crystal; symmetry; system; theory; remark; magnetic moment [μB/atom]
Ni4 Pd4 Rh1; I4/mmm; -; DFT (PBEsol); -; 0.60
EuAl2Ge2; P-3m1; (11-20) surface, 6.3 Å film; DFT (PBEsol); -; 1.39
bcc iron(110) surface; -; 11.8 Å thick layer; HSE06 hybrid DFT; -; 2.80
Fe1 Pd1 Rh1 Zn1(110) surface; F-43m; 8.4 Å thick layer; HISS; -; 1.02
Mn1 Ni1 Sn1(11-20) surface; P63/mmc; 8.6 Å thick layer; r2SCAN meta-GGA; -; 1.42
Ca1 Co1 H6 Li1; -; (110) surface slab, thickness ≈ 9 Å, Cl substituted for the outermost H; DFT (PBEsol); -; 0.04
K2 Ni1 O2; I4/mmm; -; HISS; -; 0.40
Fe4 Mo1 Ta1(10-10) surface; P-3m1; 12.1 Å thick layer; r2SCAN meta-GGA; doubtful; 1.40